With HSE06, we obtain for cadmium metaborate (space group I-4) a net moment of 0.00 μB per atom.

With r²SCAN, we obtain for a neutral N vacancy in Li31Zr16N31 (space group P3m1) (N-rich) a defect formation energy of 4.24 eV.